Computed values

rSCAN run on Y2Rh4Al3Ga (Amm2) (remark: doubtful: it includes the strain energy of another functional's geometry) finished: formation energy = -0.9 eV per atom
SOGGA run on CuPt3 (No. 194) finished: formation energy = -0.1 eV per atom